DFT results

Q: What does PBEsol+U give for platinum scandium tin oxide (PtSc2SnO6) [P-6m2]?
A: The calculated band gap is 0.00 eV.

Task: estimate the revPBE result for hafnium zirconium molybdenum silicide (Hf2ZrMoSi4) [Pmmm].
Answer: calculated band gap 0.00 eV

Q: What does r2SCAN+D3(BJ) give for ordered Sn0.5Ge0.25Si0.25 [Pmm2] (ε_biax = -1.5% in the (001) plane)?
A: The calculated band gap is 0.00 eV.

Task: estimate the GGA-PBEsol result for ThOs2B2 [Fddd] (+0.5% biaxial strain in the (010) plane).
Answer: calculated band gap 0.00 eV